Simulation summary

(10-10)-oriented WZ indium arsenide surface, slab thickness = 7.5 Å; LDA; ionization energy 5.16 eV; vs expt.: InAs (F-43m): ionisation energy 5.3 eV (photoemission threshold)
(11-20)-oriented InAlPSb surface in P3m1, slab thickness = 4.3 Å; r2SCAN+D3(BJ); ionization energy 5.50 eV
germanium telluride (GeTe), slab cut parallel to the (10-10) plane, t ≈ 7 Å, outermost Te atoms replaced with Se; PBE; ionization energy 4.66 eV
Sc2Sb2S3Te3, freestanding sheet; r²SCAN (remark: doubtful); ionization energy 5.77 eV